## Mg<sub>3</sub>ScGaO<sub>6</sub> (R3m)
r²SCAN results
directionally averaged hole effective mass (harmonic mean): 1.298 m₀

## KNbO<sub>3</sub> (potassium niobium oxide) (Pm-3m)
RPBE results
remark: doubtful
directionally averaged hole effective mass (harmonic mean): 1.552 m₀

## GeBi<sub>2</sub>Se<sub>2</sub>Te<sub>2</sub> (R3m)
DFT-LDA results
remark: doubtful: the gap is so narrow that the bands may be inverted
directionally averaged hole effective mass (harmonic mean): 0.134 m₀

## In<sub>2</sub>ClI (Amm2), +1.2% biaxial strain in the (001) plane
rVV10 results
directionally averaged hole effective mass (harmonic mean): 0.350 m₀
strain energy E<sub>s</sub>: 1.082 meV per atom
⟨σ<sub>∥</sub>⟩ (tension positive): 0.426 GPa

## Ge3Si3N8 (Pm), -0.75% biaxial strain in the (001) plane
DFT-LDA results
directionally averaged hole effective mass (harmonic mean): 1.176 m₀

## MgSc<sub>2</sub>O<sub>4</sub> (I4/mmm)
GGA-PBE results
directionally averaged hole effective mass (harmonic mean): 1.059 m₀

## Sc<sub>2</sub>InGaO<sub>6</sub> (R3), +1.5% uniaxial strain along [1-100]
GGA-PBEsol results
remark: doubtful
directionally averaged hole effective mass (harmonic mean): 1.902 m₀

## InGaP<sub>2</sub> (R3m), +2% biaxial strain in the (0001) plane
GGA-PBE results
directionally averaged hole effective mass (harmonic mean): 0.217 m₀
strain energy E<sub>s</sub>: 7.905 meV per atom
⟨σ<sub>∥</sub>⟩ (tension positive): 2.670 GPa

## SnWO<sub>5</sub> (Pm), -0.8% biaxial strain in the (001) plane
GGA-PBE results
remark: doubtful
directionally averaged hole effective mass (harmonic mean): 2.132 m₀

## Zr<sub>3</sub>Si<sub>3</sub>N<sub>8</sub> (P-6)
DFT-LDA results
remark: doubtful
directionally averaged hole effective mass (harmonic mean): 1.446 m₀

## Cu<sub>2</sub>InGaO<sub>4</sub> (P2/m)
PBE+U results
remark: doubtful
directionally averaged hole effective mass (harmonic mean): 2.173 m₀

## MgZn<sub>6</sub>O<sub>7</sub> (Imm2)
r2SCAN+D4 results
directionally averaged hole effective mass (harmonic mean): 0.639 m₀

## Ce<sub>3</sub>SnO<sub>8</sub> (C2/m)
r²SCAN results
remark: doubtful
directionally averaged hole effective mass (harmonic mean): 3.612 m₀

## Ga2SeS, sheet
PBE+D3 results
directionally averaged hole effective mass (harmonic mean): 3.302 m₀

## Sr<sub>2</sub>ZrSnO<sub>6</sub> (I4/m), +0.75% biaxial strain in the (001) plane
GGA-PBEsol results
remark: doubtful
directionally averaged hole effective mass (harmonic mean): 2.259 m₀

## SnGeBi<sub>4</sub>Se<sub>8</sub>, ultrathin sheet
DFT-LDA results
directionally averaged hole effective mass (harmonic mean): 0.459 m₀